Simulation summary

Crystal	Symmetry	System	Theory	c-axis lattice parameter [Å]	Crystal density [g/cm3]	Mean nearest-neighbour distance [Å]	Shortest O–neighbor distance in the first coordination shell [Å]	Maximum first-shell bond length around oxygen [Å]	Mean strain normal to the load axis [%]
Sr2TaO4	I4/mmm	+3% uniaxial strain along [100]	r²SCAN	12.56	6.688	2.142	2.004	2.072	-0.565